Simulation summary

- Ta3AlC2 MAX phase, +0.5% [1-100] uniaxial strain: PBEsol lowest optical phonon frequency at Γ (imaginary shown as negative) 49.72 cm⁻¹
- chalcopyrite ZnGeAs2 [I-42d], +3.6% biaxial strain in the (001) plane: LDA lowest optical phonon frequency at Γ (imaginary shown as negative) 66.75 cm⁻¹
- rhombohedral La2Ge2Te [R-3m, #166]: LDA lowest optical phonon frequency at Γ (imaginary shown as negative) 92.44 cm⁻¹
- trigonal Cd2ZnSe3 [P3m1, #156]: Stillinger-Weber (force field) lowest optical phonon frequency at Γ (imaginary shown as negative) 58.17 cm⁻¹
- trigonal GeBi4Te7 [P-3m1, #164]: GFN1-xTB (tight binding) lowest optical phonon frequency at Γ (imaginary shown as negative) -152.5 cm⁻¹
- rhombohedral In2AsSb [R3m, #160]: PET-MAD-S 1.6 (machine-learned potential) lowest optical phonon frequency at Γ (imaginary shown as negative) 31.45 cm⁻¹
- rhombohedral Cd3HgSTe3 [R3m, #160]: r2SCAN lowest optical phonon frequency at Γ (imaginary shown as negative) 19.31 cm⁻¹, average lattice thermal conductivity at 300 K 1.374 W/m-K, in-plane (⊥ c) lattice thermal conductivity at 300 K 1.533 W/m-K, mean κ_lat of the monoisotopic crystal at T = 300 K 1.383 W/m-K
- rhombohedral CuGeSbTe [R3m, #160], +2.4% [0001]/[11-20] shear strain: PET-OMAD-S (machine-learned potential) lowest optical phonon frequency at Γ (imaginary shown as negative) 35.00 cm⁻¹